Simulation summary

CeEuNi2Sn4 (Amm2) was studied in r²SCAN, where its per-atom electron population of the occupied Sn(5p) states equals 2.8 and its Sn 5p-band center vs. E_F (occupied states) equals -2.90 eV.
BaAg2CuV2O8 (P-1) was studied in r²SCAN, where its per-atom electron population of the occupied V(3d) states equals 3.0, its barycentre of the filled part of the V 3d band referenced to the valence band edge E_v equals -4.01 eV, its per-atom electron population of the occupied O(2p) states equals 4.9 and its barycentre of the filled part of the O 2p band referenced to the valence band edge E_v equals -3.23 eV.
C16H12Br2N2 (Cc) was studied in r²SCAN+rVV10, where its per-atom electron population of the occupied Br(4p) states equals 5.0 and its barycentre of the filled part of the Br 4p band referenced to the valence band edge E_v equals -3.40 eV.
Fe4AgAl5 (P4/mmm) was studied in r²SCAN, where its per-atom electron population of the occupied Fe(3d) states equals 7.0, its Fe 3d-band center vs. E_F (occupied states) equals -2.23 eV, its per-atom electron population of the occupied Ag(4d) states equals 9.7, its Ag 4d-band center vs. E_F (occupied states) equals -6.15 eV, its per-atom electron population of the occupied Al(3p) states equals 2.4 and its Al 3p-band center vs. E_F (occupied states) equals -4.20 eV.
Within r²SCAN+rVV10, Rb2TaTe3 (P-1) is found to have a per-atom electron population of the occupied Rb(4p) states of 6.0, a barycentre of the filled part of the Rb 4p band referenced to the valence band edge E_v of -11.49 eV, a per-atom electron population of the occupied Ta(5d) states of 3.9, a barycentre of the filled part of the Ta 5d band referenced to the valence band edge E_v of -2.17 eV, a per-atom electron population of the occupied Te(5s) states of 1.8 and a barycentre of the filled part of the Te 5s band referenced to the valence band edge E_v of -10.63 eV.
BiGaSeO6 (P-31c) was studied in r²SCAN, where its per-atom electron population of the occupied Bi(6s) states equals 1.9, its barycentre of the filled part of the Bi 6s band referenced to the valence band edge E_v equals -8.42 eV, its per-atom electron population of the occupied Bi(6p) states equals 1.2, its barycentre of the filled part of the Bi 6p band referenced to the valence band edge E_v equals -4.52 eV, its per-atom electron population of the occupied Ga(4s) states equals 0.5 and its barycentre of the filled part of the Ga 4s band referenced to the valence band edge E_v equals -6.78 eV.
Within r²SCAN, Ca4Mg3Cu2 (C2/m) is found to have a per-atom electron population of the occupied Cu(3d) states of 9.9 and a Cu 3d-band center vs. E_F (occupied states) of -3.18 eV.
C20H15BrO3S (P2_1) was studied in r²SCAN+rVV10, where its per-atom electron population of the occupied C(2p) states equals 2.7, its barycentre of the filled part of the C 2p band referenced to the valence band edge E_v equals -5.06 eV, its per-atom electron population of the occupied H(1s) states equals 0.7, its barycentre of the filled part of the H 1s band referenced to the valence band edge E_v equals -5.72 eV, its per-atom electron population of the occupied O(2p) states equals 4.3 and its barycentre of the filled part of the O 2p band referenced to the valence band edge E_v equals -4.30 eV.
CaIrGa5 (P4/mmm) was studied in r²SCAN, where its per-atom electron population of the occupied Ir(5d) states equals 8.1, its Ir 5d-band center vs. E_F (occupied states) equals -3.24 eV, its per-atom electron population of the occupied Ga(4s) states equals 1.2, its Ga 4s-band center vs. E_F (occupied states) equals -6.31 eV, its per-atom electron population of the occupied Ga(4p) states equals 2.1 and its Ga 4p-band center vs. E_F (occupied states) equals -3.44 eV.
Within r²SCAN, LuPdGa (Pnma) is found to have a per-atom electron population of the occupied Ga(4s) states of 1.1, a Ga 4s-band center vs. E_F (occupied states) of -6.76 eV, a per-atom electron population of the occupied Ga(4p) states of 2.4 and a Ga 4p-band center vs. E_F (occupied states) of -2.68 eV.
Ca5MgCu4 (C2/m) was studied in r²SCAN, where its per-atom electron population of the occupied Cu(3d) states equals 9.9 and its Cu 3d-band center vs. E_F (occupied states) equals -3.11 eV.
V3MoRu2 (Cmmm) was studied in r²SCAN, where its per-atom electron population of the occupied V(3d) states equals 3.8, its V 3d-band center vs. E_F (occupied states) equals -2.65 eV, its per-atom electron population of the occupied Mo(4d) states equals 5.4, its Mo 4d-band center vs. E_F (occupied states) equals -2.84 eV, its per-atom electron population of the occupied Ru(4d) states equals 7.3 and its Ru 4d-band center vs. E_F (occupied states) equals -3.51 eV.